Calculated properties

| crystal | space group | system | method | remark | result |
|---|---|---|---|---|---|
| D022 VPt3 | - | iridium-for-platinum substitution (Ir(Pt)) (site 2 of 2), 1 of 24 replaced | r2SCAN+rVV10 | doubtful: it includes the strain energy of another functional's geometry | ΔE_sub 0.4 eV |
| Ge2Te3 | R-3m | sheet, 2 layers | r2SCAN+rVV10 | - | average nearest-neighbor distance 2.813 Å |
| Ca3Mg2In2 | Immm, no. 71 | (100) face, 9.3 Å thick | DFT-HSE06 | - | calculated band gap Eg 0.0 eV |
| ScTe4 | P4/mcc, no. 124 | (100) face, 12.6 Å thick | DFT-PBEsol | - | electron affinity (EA) 4.8 eV |
| MgCuP | P63mc | (11-20) surface, 5.9 Å film | r2SCAN+rVV10 | doubtful: the cells may differ in a second way, such as a distortion that only some of them made, so their differences needn't come from the stated change | surface formation energy 1.1 J m-2 |
| Sc3PtNi2 | P4/mmm, no. 123 | - | DFT-r2SCAN | - | density of states within about 0.2 eV of the Fermi energy 0.581 states/eV per atom |
| Ca2TiRh4As3 | P-4m2, no. 115 | neutral calcium interstitial (Ca(i)), 30 atoms per supercell | r2SCAN+SOC | - | density of states within about 0.4 eV of the Fermi energy 0.525 states/eV per atom |
| AuZnGe | F-43m, no. 216 | aluminum-for-zinc substitution (Al(Zn)), 1 of 8 replaced | DFT-HSE06 | doubtful | ΔE_sub -0.5 eV |
| 211 MAX phase Ta2AlC | - | - | optB86b-vdW | - | density of states within about 0.4 eV of the Fermi energy 0.315 states/eV per atom |
| wolframite-type scandium orthotantalate | P2/c, no. 13 | silver-for-scandium substitution (Ag(Sc)), 1 of 4 replaced | HLE17 | - | total spin moment per cell 2 Bohr magnetons; highest spin moment of any atom 0.628 Bohr magnetons |
| Y2Cu2Ga | C2/m, no. 12 | neutral yttrium-site vacancy (V(Y)), vs. pure elements, 35 atoms/cell | DFT-PBEsol | - | E_f 2.2 eV |
| LaRuFeSi2 | I-4m2 | (100) surface, 4.1 Å film | vdW-DF-cx | - | total magnetic moment per atom 0.3 μ_B/atom |